formula, symmetry, case, functional, mean outward shift of the defect site's first shell of neighbours [Å], largest shift of a host atom [Å]
S1 Se3 Sn2, P3m1, "neutral Sn on the S site (Sn_S) (site 1 of 2), 36 atoms/cell", r2SCAN+D3(BJ), 0.150, 0.596